Simulation summary

monoclinic HfO2 (space group P2_1/c), S–H defect pair (S_O–H_i), O site with Hf coordination number 3 and average bond distance 2.08 Å, supercell moment 0 μB for charge +1, 1 μB for charge 0
functional: HISS
remark: one charge is never the lowest (negative U); from an extrapolated curve; such barriers missed their lab check, and real ones can be far lower
classical thermal barrier for electron capture from the 1D configuration-coordinate model, starting charge state +1: 0.05 eV
Marcus barrier for electron capture in charge state +1: 0.07 eV